Relaxed structures from a DFT study of interstitial Li at the Ga core of the perfect 60° dislocation in GaAs (F-43m)

They can include metastable forms and reference structures, such as a clean host or a free molecule. Learned potentials proposed many of the starting structures, and made any amorphous part.

The defect in the dipole's cell (As288Ga288Li, charge +1), relaxed in r2SCAN:
577
Lattice="18.9511 -19.7375 -0.8986 22.6495 19.7375 0.508 0 0 16.0337" pbc="T T T"
As 24.818 -0.42 -0.225
As 23.007 -3.698 0.014
Ga 18.331 -2.874 0.001
Ga 25.307 -2.854 0.018
Ga 23.166 -6.158 0.145
As 16.097 -3.75 0.088
As 20.646 -16.855 0.213
Ga 23.025 -16.025 0.21
As 23.186 -13.556 0.24
As 25.59 -10.277 0.236
Ga 20.922 -9.447 0.226
As 20.867 -6.987 0.166
As 27.932 -6.89 0.249
Ga 16.264 -6.19 0.226
As 30.338 -3.405 0.193
Ga 16.126 -16.028 0.271
As 16.276 -13.575 0.33
Ga 25.547 -12.773 0.261
Ga 18.579 -12.736 0.269
As 18.621 -10.28 0.27
Ga 27.927 -9.467 0.312
Ga 30.323 -5.944 0.305
Ga 14.068 -9.475 0.389
As 14.009 -7.053 0.393
Ga 11.643 -3.015 0.42
As 11.136 -0.64 0.388
As 11.784 -10.283 0.514
Ga 32.89 -2.719 0.504
Ga 9.473 -6.366 0.624
As 7.16 -7.045 0.728
As 9.469 -3.984 0.747
As 40.429 -0.429 0.667
As 33.505 -0.303 0.742
Ga 35.919 0.457 0.698
As 36.462 2.878 0.841
Ga 5.169 -2.855 0.879
Ga 32.137 3.979 1.011
Ga 34.444 7.05 0.964
As 5.707 -0.438 1.076
Ga 8.131 0.326 1.07
Ga 1.2 0.447 1.051
As 8.82 2.741 1.142
As 29.901 3.119 1.146
As 32.13 6.366 1.063
Ga 27.561 7.083 1.243
Ga 29.813 10.286 1.167
Ga 11.353 3.435 1.268
As 11.318 5.996 1.262
Ga 13.656 6.914 1.33
As 13.669 9.442 1.295
As 27.521 9.502 1.26
Ga 25.332 13.594 1.343
Ga 25.441 3.752 1.415
As 18.404 6.158 1.41
As 25.312 6.196 1.356
Ga 20.71 6.989 1.406
As 20.669 9.45 1.38
Ga 16.015 10.275 1.353
Ga 22.974 10.288 1.354
As 23.027 12.744 1.384
As 16.072 12.764 1.369
Ga 18.436 13.567 1.403
As 25.502 16.045 1.423
As 14.444 -0.541 1.546
As 16.249 2.839 1.464
As 23.207 2.869 1.506
Ga 18.551 3.691 1.493
As 18.626 16.03 1.463
Ga 21.002 16.872 1.47
Ga 16.671 0.389 1.67
Ga 23.612 0.432 1.735
As 21.358 -0.432 1.752
As 28.271 -0.345 1.778
As 19.514 -3.711 2.027
Ga 21.786 -2.871 1.989
As 26.6 -3.635 2.067
Ga 14.929 -2.927 2.074
Ga 28.947 -2.751 2.131
Ga 30.268 0.915 2.071
Ga 19.539 -16.018 2.226
Ga 22.037 -12.731 2.245
As 22.087 -10.264 2.233
Ga 24.413 -9.451 2.236
As 17.417 -7.009 2.23
As 24.372 -6.974 2.165
Ga 19.691 -6.164 2.162
Ga 26.675 -6.103 2.245
As 17.202 -16.876 2.262
As 19.709 -13.559 2.266
Ga 15.181 -12.723 2.349
As 29.122 -10.32 2.31
Ga 17.481 -9.454 2.279
As 31.481 -6.877 2.32
As 15.198 -10.289 2.378
Ga 12.868 -6.26 2.415
As 12.747 -3.848 2.403
Ga 10.638 -9.516 2.542
Ga 33.861 -6.106 2.464
As 34.019 -3.625 2.512
As 10.612 -7.118 2.601
Ga 36.46 -2.851 2.574
As 36.972 -0.422 2.69
Ga 39.357 0.429 2.681
Ga 6.073 -6.203 2.757
Ga 8.459 -3.093 2.794
Ga 32.57 0.742 2.791
As 6.157 -3.772 2.858
Ga 35.463 3.797 2.866
As 35.539 6.218 2.946
As 2.271 -0.41 3.049
As 33.171 3.095 2.984
As 9.047 -0.726 3.097
Ga 4.649 0.438 3.079
As 5.205 2.866 3.11
Ga 7.651 3.616 3.141
Ga 30.995 7.123 3.091
As 30.963 9.523 3.149
Ga 28.759 3.913 3.168
As 7.757 6.111 3.167
As 28.717 6.319 3.23
Ga 10.133 6.882 3.242
As 12.665 2.705 3.311
Ga 12.487 10.328 3.267
Ga 26.393 10.312 3.281
As 26.425 12.747 3.33
Ga 13.144 0.232 3.429
As 26.595 2.924 3.425
Ga 14.985 3.636 3.426
As 14.878 6.125 3.36
As 21.88 6.167 3.415
Ga 17.206 6.97 3.401
Ga 24.159 7.015 3.364
As 17.182 9.449 3.368
As 24.112 9.463 3.351
Ga 19.512 10.27 3.384
As 19.574 12.736 3.404
Ga 21.904 13.571 3.398
Ga 24.434 16.894 3.443
As 19.762 2.865 3.523
Ga 22.035 3.712 3.495
As 22.098 16.029 3.464
As 17.895 -0.44 3.722
Ga 20.152 0.419 3.715
Ga 27.038 0.51 3.728
As 24.818 -0.421 3.783
As 23.009 -3.7 4.022
Ga 18.33 -2.874 4.009
Ga 25.31 -2.854 4.029
As 16.097 -3.75 4.096
As 20.646 -16.855 4.221
Ga 23.025 -16.024 4.218
As 23.187 -13.555 4.248
As 25.602 -10.272 4.244
Ga 20.922 -9.447 4.235
As 20.867 -6.987 4.174
As 27.959 -6.914 4.225
Ga 16.264 -6.19 4.234
Ga 23.167 -6.161 4.156
As 30.336 -3.419 4.201
Ga 16.125 -16.028 4.28
As 16.275 -13.575 4.338
Ga 25.549 -12.766 4.265
Ga 18.579 -12.736 4.277
As 18.62 -10.28 4.278
Ga 27.943 -9.436 4.287
Ga 30.298 -5.971 4.287
Ga 14.067 -9.475 4.397
As 14.009 -7.053 4.402
Ga 11.643 -3.015 4.429
As 11.136 -0.64 4.396
As 11.784 -10.283 4.523
Ga 32.882 -2.722 4.509
Ga 9.473 -6.366 4.632
As 7.16 -7.045 4.736
As 40.428 -0.43 4.675
Ga 35.917 0.456 4.706
As 9.469 -3.984 4.756
As 33.503 -0.305 4.75
As 36.462 2.877 4.849
Ga 5.169 -2.854 4.887
Ga 32.137 3.979 5.02
Ga 34.444 7.05 4.972
As 5.708 -0.437 5.085
Ga 8.132 0.329 5.078
Ga 1.2 0.447 5.059
As 32.13 6.366 5.072
As 8.821 2.744 5.15
As 29.901 3.119 5.154
Ga 29.813 10.286 5.175
Ga 11.353 3.446 5.276
As 11.314 6.002 5.263
Ga 13.648 6.926 5.338
Ga 27.561 7.083 5.252
As 13.656 9.452 5.288
As 27.521 9.502 5.269
Ga 25.441 3.753 5.423
As 18.403 6.159 5.419
As 25.312 6.196 5.364
Ga 20.709 6.989 5.415
As 20.669 9.45 5.389
Ga 16.003 10.28 5.361
Ga 22.974 10.288 5.363
As 23.028 12.744 5.392
As 16.065 12.768 5.368
Ga 18.428 13.566 5.41
Ga 25.332 13.594 5.352
As 25.503 16.045 5.431
As 16.249 2.839 5.473
As 23.207 2.87 5.514
Ga 18.551 3.692 5.502
As 18.624 16.029 5.471
Ga 21 16.872 5.478
As 14.444 -0.541 5.554
Ga 16.671 0.39 5.678
Ga 23.612 0.433 5.742
As 21.358 -0.432 5.76
As 28.271 -0.345 5.784
As 19.514 -3.711 6.035
Ga 21.786 -2.872 5.995
As 26.599 -3.644 6.072
Ga 14.929 -2.926 6.083
Ga 28.942 -2.754 6.13
Ga 30.268 0.915 6.079
Ga 19.538 -16.018 6.234
As 22.088 -10.264 6.24
Ga 24.414 -9.447 6.235
As 17.416 -7.009 6.239
As 24.382 -6.971 6.171
Ga 19.691 -6.164 6.17
Ga 26.704 -6.122 6.196
As 17.202 -16.876 6.27
As 19.709 -13.559 6.274
Ga 22.037 -12.73 6.252
As 29.117 -10.314 6.303
Ga 17.48 -9.455 6.287
As 31.475 -6.876 6.316
Ga 15.181 -12.723 6.357
As 15.197 -10.29 6.386
Ga 12.868 -6.26 6.424
As 12.748 -3.848 6.412
Ga 33.855 -6.11 6.465
As 34.017 -3.627 6.517
Ga 10.638 -9.516 6.55
As 10.612 -7.118 6.609
Ga 36.456 -2.852 6.581
As 36.972 -0.423 6.698
Ga 39.356 0.429 6.688
Ga 6.074 -6.203 6.765
Ga 8.46 -3.093 6.802
Ga 32.57 0.741 6.798
As 6.157 -3.772 6.866
Ga 35.463 3.797 6.874
As 33.171 3.095 6.992
As 35.539 6.218 6.955
As 9.048 -0.725 7.105
As 2.271 -0.41 7.057
Ga 4.649 0.438 7.087
As 5.205 2.867 7.118
Ga 7.651 3.619 7.148
Ga 30.996 7.123 7.099
Ga 28.759 3.913 7.176
As 7.758 6.114 7.172
As 28.717 6.319 7.238
Ga 10.135 6.89 7.244
As 30.964 9.523 7.157
As 12.665 2.706 7.317
Ga 12.484 10.329 7.269
Ga 26.394 10.312 7.289
As 26.425 12.747 7.339
Ga 13.144 0.234 7.436
As 26.595 2.925 7.433
Ga 14.984 3.639 7.433
As 14.876 6.128 7.365
As 21.88 6.168 7.423
Ga 17.204 6.972 7.409
Ga 24.159 7.015 7.372
As 17.178 9.451 7.373
As 24.112 9.463 7.359
Ga 19.509 10.271 7.392
As 19.572 12.736 7.41
Ga 21.903 13.571 7.406
As 19.762 2.865 7.531
Ga 22.035 3.712 7.503
As 22.098 16.029 7.471
Ga 24.434 16.895 7.451
As 17.895 -0.44 7.73
Ga 20.152 0.419 7.722
Ga 27.037 0.511 7.733
As 24.817 -0.42 7.789
As 23.008 -3.699 8.029
Ga 18.33 -2.874 8.017
Ga 25.308 -2.854 8.025
As 16.097 -3.75 8.105
As 20.646 -16.855 8.229
Ga 23.025 -16.024 8.225
As 25.602 -10.272 8.246
Ga 20.921 -9.447 8.24
As 20.866 -6.987 8.181
As 27.959 -6.914 8.217
Ga 16.264 -6.19 8.243
Ga 23.167 -6.161 8.153
As 30.336 -3.419 8.204
Ga 16.125 -16.028 8.288
As 16.275 -13.575 8.347
As 23.187 -13.555 8.255
Ga 25.549 -12.766 8.268
Ga 18.579 -12.736 8.285
As 18.62 -10.281 8.286
Ga 27.943 -9.436 8.28
Ga 30.298 -5.97 8.282
Ga 14.067 -9.475 8.406
As 14.009 -7.053 8.41
Ga 11.643 -3.015 8.437
As 11.136 -0.639 8.405
As 11.784 -10.283 8.531
Ga 32.882 -2.722 8.512
Ga 9.473 -6.366 8.641
As 7.16 -7.045 8.745
As 40.428 -0.43 8.683
Ga 35.917 0.456 8.713
As 9.47 -3.984 8.764
As 33.504 -0.305 8.758
Ga 5.17 -2.854 8.895
As 36.462 2.877 8.858
Ga 32.137 3.979 9.028
Ga 34.444 7.05 8.981
As 5.708 -0.437 9.093
Ga 8.132 0.329 9.086
Ga 1.2 0.447 9.067
As 32.131 6.366 9.08
As 8.821 2.744 9.157
As 29.901 3.119 9.163
Ga 29.813 10.286 9.184
Ga 11.353 3.446 9.282
As 11.315 6.002 9.266
Ga 13.648 6.926 9.345
Ga 27.561 7.083 9.26
As 13.656 9.452 9.292
As 27.521 9.502 9.277
Ga 25.441 3.752 9.431
As 18.403 6.159 9.426
As 25.312 6.196 9.373
Ga 20.709 6.989 9.422
As 20.669 9.45 9.395
Ga 16.003 10.28 9.367
Ga 22.974 10.288 9.37
As 23.027 12.744 9.4
As 16.065 12.768 9.372
Ga 18.428 13.566 9.416
Ga 25.332 13.594 9.36
As 25.503 16.045 9.439
As 16.249 2.839 9.479
As 23.207 2.87 9.523
Ga 18.55 3.692 9.51
As 18.624 16.029 9.477
Ga 21 16.872 9.485
As 14.444 -0.541 9.562
Ga 16.671 0.39 9.686
Ga 23.612 0.433 9.75
As 21.358 -0.432 9.768
As 28.27 -0.342 9.792
As 19.514 -3.711 10.043
Ga 21.785 -2.871 10.002
Ga 26.674 -6.105 10.148
As 26.597 -3.633 10.078
Ga 14.93 -2.926 10.091
Ga 28.944 -2.749 10.128
Ga 30.269 0.915 10.087
Ga 19.539 -16.018 10.241
As 22.086 -10.265 10.247
Ga 24.411 -9.451 10.233
As 17.417 -7.009 10.247
As 24.37 -6.974 10.178
Ga 19.691 -6.164 10.177
As 17.202 -16.876 10.279
As 19.709 -13.559 10.282
Ga 22.037 -12.732 10.259
As 29.123 -10.322 10.295
Ga 17.481 -9.455 10.296
As 31.482 -6.877 10.312
Ga 15.181 -12.723 10.366
As 15.198 -10.289 10.395
Ga 12.868 -6.26 10.432
As 12.747 -3.847 10.42
Ga 33.861 -6.106 10.468
As 34.019 -3.624 10.522
Ga 10.638 -9.516 10.559
As 10.612 -7.118 10.618
Ga 36.46 -2.85 10.588
As 36.973 -0.422 10.705
Ga 39.357 0.429 10.696
Ga 6.073 -6.203 10.773
Ga 8.46 -3.093 10.81
Ga 32.571 0.741 10.805
As 6.157 -3.772 10.874
Ga 35.464 3.798 10.882
As 33.172 3.095 11.001
As 35.539 6.218 10.963
As 9.048 -0.725 11.113
As 2.271 -0.41 11.065
Ga 4.649 0.438 11.095
As 5.205 2.866 11.126
Ga 30.995 7.123 11.108
Ga 7.651 3.616 11.155
Ga 28.759 3.913 11.184
As 7.757 6.111 11.177
As 28.717 6.319 11.247
Ga 10.134 6.881 11.246
As 30.964 9.523 11.165
As 12.666 2.706 11.324
Ga 12.487 10.328 11.272
Ga 26.393 10.312 11.297
As 26.425 12.747 11.347
Ga 13.144 0.233 11.444
As 26.595 2.924 11.442
Ga 14.985 3.636 11.441
As 14.878 6.125 11.37
As 21.88 6.167 11.431
Ga 17.206 6.971 11.416
Ga 24.159 7.015 11.381
As 17.181 9.449 11.378
As 24.112 9.463 11.367
Ga 19.512 10.271 11.399
As 19.574 12.736 11.416
Ga 21.904 13.572 11.414
As 19.762 2.865 11.539
Ga 22.035 3.712 11.511
As 22.098 16.029 11.479
Ga 24.434 16.894 11.459
As 17.895 -0.44 11.738
Ga 20.152 0.419 11.731
Ga 27.038 0.51 11.743
As 24.818 -0.419 11.798
As 23.007 -3.698 12.038
Ga 18.33 -2.874 12.025
Ga 25.306 -2.853 12.037
As 16.097 -3.75 12.113
As 20.646 -16.855 12.238
Ga 23.025 -16.026 12.234
Ga 20.922 -9.447 12.249
As 20.866 -6.987 12.19
As 27.936 -6.896 12.199
Ga 23.165 -6.158 12.166
As 30.337 -3.399 12.212
Ga 16.126 -16.028 12.296
As 23.185 -13.557 12.263
Ga 25.547 -12.775 12.273
Ga 18.579 -12.736 12.294
As 18.621 -10.28 12.295
As 25.584 -10.279 12.255
Ga 27.921 -9.474 12.252
Ga 16.264 -6.19 12.251
Ga 30.322 -5.934 12.259
As 16.276 -13.575 12.355
Ga 14.068 -9.475 12.414
As 14.009 -7.053 12.419
Ga 11.643 -3.015 12.446
As 11.136 -0.639 12.413
As 11.784 -10.283 12.54
Ga 32.892 -2.718 12.518
Ga 9.473 -6.366 12.649
As 40.429 -0.429 12.692
Ga 35.92 0.457 12.721
As 7.16 -7.045 12.753
As 9.469 -3.984 12.773
As 33.505 -0.302 12.766
Ga 5.169 -2.855 12.904
As 36.462 2.878 12.866
Ga 32.137 3.979 13.036
Ga 34.444 7.05 12.989
As 5.707 -0.438 13.101
Ga 8.131 0.327 13.095
Ga 1.2 0.447 13.075
As 32.13 6.366 13.089
As 8.821 2.742 13.165
As 29.901 3.119 13.171
Ga 29.813 10.286 13.192
Ga 11.353 3.437 13.291
As 11.319 5.998 13.268
Ga 27.561 7.083 13.268
As 13.668 9.442 13.287
As 27.521 9.501 13.285
Ga 25.442 3.752 13.44
As 18.404 6.158 13.434
As 25.312 6.196 13.381
Ga 13.656 6.915 13.353
Ga 20.71 6.989 13.431
As 20.669 9.45 13.404
Ga 16.014 10.275 13.376
Ga 22.974 10.288 13.379
As 23.027 12.744 13.408
As 16.071 12.765 13.373
Ga 18.435 13.567 13.424
Ga 25.332 13.594 13.368
As 25.502 16.045 13.448
As 16.25 2.838 13.488
As 23.207 2.869 13.531
Ga 18.551 3.691 13.518
As 18.625 16.03 13.486
Ga 21.002 16.872 13.494
As 14.444 -0.542 13.57
Ga 16.671 0.389 13.695
As 21.358 -0.432 13.777
As 28.271 -0.343 13.802
Ga 23.612 0.432 13.76
Ga 21.785 -2.871 14.013
As 19.514 -3.711 14.052
As 26.598 -3.63 14.088
Ga 14.93 -2.927 14.099
Ga 28.945 -2.749 14.148
Ga 30.269 0.916 14.096
As 24.37 -6.972 14.188
Ga 19.692 -6.164 14.187
Ga 26.671 -6.098 14.209
As 17.203 -16.875 14.287
Ga 19.539 -16.017 14.25
As 19.709 -13.559 14.291
Ga 22.037 -12.731 14.269
As 22.088 -10.264 14.257
As 29.117 -10.342 14.322
Ga 17.481 -9.454 14.304
Ga 24.413 -9.448 14.253
Li 29.141 -7.781 14.26
As 17.417 -7.009 14.256
As 31.513 -6.858 14.333
Ga 15.181 -12.723 14.374
As 15.198 -10.289 14.403
Ga 12.868 -6.26 14.441
As 12.748 -3.848 14.429
Ga 33.922 -6.092 14.486
As 34.021 -3.615 14.534
Ga 10.638 -9.516 14.567
As 10.612 -7.118 14.626
Ga 36.467 -2.848 14.598
As 36.974 -0.42 14.715
Ga 39.358 0.43 14.705
Ga 6.073 -6.203 14.782
Ga 8.459 -3.093 14.819
Ga 32.571 0.742 14.815
As 6.157 -3.772 14.883
Ga 35.464 3.798 14.89
As 33.172 3.095 15.009
As 35.54 6.218 14.972
As 9.047 -0.726 15.121
As 2.27 -0.41 15.074
Ga 4.648 0.437 15.104
As 5.203 2.866 15.135
Ga 30.995 7.123 15.116
Ga 7.65 3.61 15.165
Ga 28.759 3.913 15.193
As 7.748 6.109 15.19
As 30.963 9.523 15.174
As 12.665 2.704 15.334
As 28.716 6.319 15.255
Ga 10.135 6.822 15.263
Ga 12.542 10.284 15.29
Ga 26.393 10.312 15.306
As 14.88 6.123 15.382
As 21.88 6.167 15.44
Ga 17.208 6.969 15.426
Ga 24.159 7.015 15.389
As 17.183 9.448 15.39
As 24.112 9.463 15.376
Ga 19.514 10.271 15.409
As 19.574 12.736 15.427
As 26.425 12.747 15.356
Ga 21.905 13.572 15.423
Ga 13.145 0.231 15.454
As 19.762 2.865 15.548
As 26.595 2.924 15.451
Ga 14.986 3.634 15.45
Ga 22.035 3.712 15.52
As 22.098 16.029 15.488
Ga 24.434 16.894 15.468
As 17.895 -0.441 15.747
Ga 20.153 0.418 15.74
Ga 27.038 0.51 15.754
